Formula & Space group & Case & Functional & Result \\
\hline
SnBr$_{4}$·5H$_{2}$O & C2/c, no. 15 & 119Sn Mössbauer spectrum & r²SCAN+rVV10 & isomer shift against CaSnO3 or SnO2 (Sn) 0.73 mm/s; quadrupole splitting (Sn) 0.32 mm/s; field gradient Vzz (Sn) -3.87 ×10²¹ V/m²; field gradient's asymmetry (Sn) 0.23 \\
SnSb4Te7 & P21/m & 119Sn Mössbauer spectrum & r²SCAN+rVV10 & isomer shift against CaSnO3 or SnO2 (Sn) 3.33 mm/s; quadrupole splitting (Sn) 0.68 mm/s; field gradient Vzz (Sn) -8.22 ×10²¹ V/m²; field gradient's asymmetry (Sn) 0.01 \\
Zn$_{6}$Ga$_{12}$Sn & R$\bar{3}$m, no. 166 & 119Sn Mössbauer spectrum & r2SCAN & isomer shift against CaSnO3 or SnO2 (Sn) 2.10 mm/s; quadrupole splitting (Sn) 0.05 mm/s \\
Sc$_{2}$IrSn & P4/mmm, no. 123 & 119Sn Mössbauer spectrum & r2SCAN & isomer shift against CaSnO3 or SnO2 (Sn) 1.99 mm/s; quadrupole splitting (Sn) 1.37 mm/s; field gradient Vzz (Sn) -16.5 ×10²¹ V/m²; field gradient's asymmetry (Sn) 0.00 \\
C$_{16}$H$_{12}$O$_{4}$Sn & P$\bar{4}$2$_{1}$c, no. 114 & 119Sn Mössbauer spectrum & r²SCAN+rVV10 & isomer shift against CaSnO3 or SnO2 (Sn) 1.03 mm/s; quadrupole splitting (Sn) -0.13 mm/s; field gradient Vzz (Sn) 1.52 ×10²¹ V/m²; field gradient's asymmetry (Sn) 0.00 \\
Ba3Al2SnSi & Imm2 & 119Sn Mössbauer spectrum & r2SCAN & isomer shift against CaSnO3 or SnO2 (Sn) 1.86 mm/s; quadrupole splitting (Sn) 0.33 mm/s; field gradient Vzz (Sn) -3.76 ×10²¹ V/m²; field gradient's asymmetry (Sn) 0.56 \\
MgTaSn & P4/nmm, no. 129 & 119Sn Mössbauer spectrum & r2SCAN & isomer shift against CaSnO3 or SnO2 (Sn) 1.73 mm/s; quadrupole splitting (Sn) 0.45 mm/s; field gradient Vzz (Sn) -5.40 ×10²¹ V/m²; field gradient's asymmetry (Sn) 0.00 \\
Ti$_{2}$Ir$_{2}$Sn & P4/mbm, no. 127 & 119Sn Mössbauer spectrum & r2SCAN & isomer shift against CaSnO3 or SnO2 (Sn) 1.64 mm/s; quadrupole splitting (Sn) -0.41 mm/s; field gradient Vzz (Sn) 4.98 ×10²¹ V/m²; field gradient's asymmetry (Sn) 0.00 \\
HfRhCuSn & F$\bar{4}$3m, no. 216 & 119Sn Mössbauer spectrum & r2SCAN & isomer shift against CaSnO3 or SnO2 (Sn) 1.21 mm/s; quadrupole splitting (Sn) 0.00 mm/s \\
Ta$_{4}$Sn & C2/m, no. 12 & 119Sn Mössbauer spectrum & r2SCAN & isomer shift against CaSnO3 or SnO2 (Sn) 1.54 mm/s; quadrupole splitting (Sn) -1.28 mm/s; field gradient Vzz (Sn) 15.4 ×10²¹ V/m²; field gradient's asymmetry (Sn) 0.18 \\
Ti$_{2}$Fe$_{3}$Sn & P6$_{3}$/mmc, no. 194 & 119Sn Mössbauer spectrum & r2SCAN & isomer shift against CaSnO3 or SnO2 (Sn) 1.47 mm/s; quadrupole splitting (Sn) 0.62 mm/s; field gradient Vzz (Sn) -7.42 ×10²¹ V/m²; field gradient's asymmetry (Sn) 0.00 \\
Mg$_{3}$Pd$_{2}$Sn$_{2}$ & C2/m, no. 12 & 119Sn Mössbauer spectrum & r2SCAN & isomer shift against CaSnO3 or SnO2 (Sn) 1.85 mm/s; quadrupole splitting (Sn) -1.90 mm/s; field gradient Vzz (Sn) 22.8 ×10²¹ V/m²; field gradient's asymmetry (Sn) 0.18 \\
In$_{5}$GaSn & Imma, no. 74 & 119Sn Mössbauer spectrum & r2SCAN & isomer shift against CaSnO3 or SnO2 (Sn) 2.86 mm/s; quadrupole splitting (Sn) -0.27 mm/s; field gradient Vzz (Sn) 3.24 ×10²¹ V/m²; field gradient's asymmetry (Sn) 0.07 \\
LaAg$_{2}$Sn & Fm$\bar{3}$m, no. 225 & 119Sn Mössbauer spectrum & r2SCAN & isomer shift against CaSnO3 or SnO2 (Sn) 1.88 mm/s; quadrupole splitting (Sn) 0.00 mm/s \\
Tl$_{2}$SnCl$_{2}$F$_{4}$ & C2/m, no. 12 & 119Sn Mössbauer spectrum & r²SCAN+rVV10 & isomer shift against CaSnO3 or SnO2 (Sn) 0.06 mm/s; quadrupole splitting (Sn) -0.52 mm/s; field gradient Vzz (Sn) 5.82 ×10²¹ V/m²; field gradient's asymmetry (Sn) 0.65 \\
LaIn$_{6}$Sn & Cmmm, no. 65 & 119Sn Mössbauer spectrum & r2SCAN & isomer shift against CaSnO3 or SnO2 (Sn) 2.38 mm/s; quadrupole splitting (Sn) 1.22 mm/s; field gradient Vzz (Sn) -14.7 ×10²¹ V/m²; field gradient's asymmetry (Sn) 0.06 \\